Formula	Symmetry	System	Functional	Lowest optical phonon at the zone centre (negative if imaginary) [cm⁻¹]
C28H20N2O4	C2/c, no. 15	-	rVV10	29.92
Ag6CdIn	P4/mmm, no. 123	-	DFT-PBEsol	73.03
Co4PdFe	Pmm2, no. 25	-	DFT-PBEsol	90.31
ordered WS1.75Te0.25	P3m1, no. 156	-	rVV10	15.52
ordered Ta0.5Nb0.5As	Imm2, no. 44	+2.4% biaxial strain in the (001) plane, other dimensions held	DFT (r2SCAN)	124.1
V2Nb2CN	P3m1, no. 156	-	MACE-MPA-0 (machine-learned potential)	68.96
Cs2InF5	P4/mmm	-	GAM	40.61
Nb2Fe3Sn2	R3m, no. 160	-	PET-OMat-S (machine-learned potential)	120.1